{"formula": "thermal (non-plasma) ALD of TiSi2 on the Si/Ti-terminated C54-TiSi2(131) surface (lattice axes a < b < c), TiBr4 first, then SiH4, then H2", "case": "doses: 10 Pa for 2 s then 100 Pa for 10 s then 100 Pa for 10 s, with 5 s purges", "xc": "a mean-field microkinetic model on rev-vdW-DF2 (worse than guessing on published processes)", "remark": "this model missed its lab check; some by-products' volatility is assumed; saturation is unsure, as dense layers rebuild the surface; no growth of TiSi2; that may be false, as this functional puts deposition too far uphill", "net Si loading per cycle at T = 100 °C [atoms/nm²]": 0.00, "net Ti loading per cycle at T = 100 °C [atoms/nm²]": 0.00, "net Si loading per cycle at T = 200 °C [atoms/nm²]": 0.00, "net Ti loading per cycle at T = 200 °C [atoms/nm²]": 0.00, "net Si loading per cycle at T = 300 °C [atoms/nm²]": 0.00, "net Ti loading per cycle at T = 300 °C [atoms/nm²]": 0.00}